According to DFT-r2SCAN, LaGaB2O6 in R-3 (on the lattice of YGaB2O6) (remark: doubtful) has a reciprocal of the direction-averaged inverse hole effective mass of 2.214 m_e.
At the HSE06+D3(BJ) level, C3H6N8 in P-1, No. 2 (remark: doubtful) shows a reciprocal of the direction-averaged inverse hole effective mass of 2.588 m_e.
According to DFT-r2SCAN, BiCa8AsTe4Br2 in C222, No. 21 has a reciprocal of the direction-averaged inverse hole effective mass of 0.382 m_e.
At the DFT-PBEsol level, CrVO4-type indium vanadate ((001) plane strained biaxially by +1%) (remark: doubtful) shows a reciprocal of the direction-averaged inverse hole effective mass of 1.944 m_e.